Calculations on trigonal Cu2MgThSe4 (space group P-3m1, no. 164) with r²SCAN yield a mean atomic volume of 23.3 Å^3/atom. With r²SCAN, we obtain for BaSi3 (space group P63/mmc) a mean atomic volume of 23.4 Å^3/atom. Calculations on trigonal Na2LiI5 (space group P-3m1, no. 164) with r2SCAN+rVV10 yield a mean atomic volume of 35.6 Å^3/atom. Calculations on AlOBr (space group P21/c) with r2SCAN+rVV10 yield a mean atomic volume of 20.9 Å^3/atom. With r²SCAN, we obtain for TcP (space group P63/mmc) a mean atomic volume of 14.0 Å^3/atom. With r2SCAN+rVV10, we obtain for tetragonal SiSeS (space group I4_122, no. 98) a mean atomic volume of 24.1 Å^3/atom. Calculations on monoclinic Na2TaSbO6 (space group P2_1/m, no. 11) with r²SCAN yield a mean atomic volume of 11.5 Å^3/atom. With r²SCAN, we obtain for CeZr2O6 (space group Pca21) a mean atomic volume of 12.2 Å^3/atom. With r²SCAN, we obtain for cubic PaRe2 (space group Fd-3m, no. 227) a mean atomic volume of 18.6 Å^3/atom. Calculations on tetragonal LiSrAuSnP (space group P4/nmm, no. 129) with r²SCAN yield a mean atomic volume of 22.3 Å^3/atom. With GGA-PBEsol, we obtain for tetragonal CaRh2P2 (space group I4/mmm, no. 139) a mean atomic volume of 15.3 Å^3/atom. Calculations on Li6CaPb2O6 (space group R-3) with r²SCAN yield a mean atomic volume of 11.8 Å^3/atom. With r²SCAN, we obtain for RbTi3Bi3Te (space group R-3m) a mean atomic volume of 27.7 Å^3/atom. With HSE, we obtain for monoclinic Mg7H12F2 (space group P2/m, no. 10) a mean atomic volume of 10.2 Å^3/atom. Calculations on triclinic Rb2NbO3(OH) (space group P1, no. 1) with r²SCAN yield a mean atomic volume of 15.7 Å^3/atom. Calculations on rhombohedral CsSiBr3 (space group R3m, no. 160) with r2SCAN+rVV10 yield a mean atomic volume of 34.4 Å^3/atom.